First-principles data

cubic CaO<sub>3</sub>Si perovskite, -4.5% [001] uniaxial strain, lateral dimensions fixed
functional: TASK
electron band mass: 0.66 mₑ

hcp Pd [P63/mmc]
functional: LAK
electronic density of states near the Fermi level (within about 0.2 eV): 2.434 states/eV per atom
Fermi velocity averaged over the Fermi surface: 2.309 10⁵ m/s
energy relative to bcc: -0.060 meV per atom

monoclinic ordered WS<sub>0.75</sub>Se<sub>1.25</sub> [Pm], -0.8% biaxial strain parallel to (001)
functional: HSE06@PBE
calculated bandgap energy: 1.39 eV

tetragonal Ag<sub>3</sub>Li<sub>4</sub> [I4/mmm]
functional: PET-OMAD-S (machine-learned potential)
E<sub>f</sub>: -0.17 eV per atom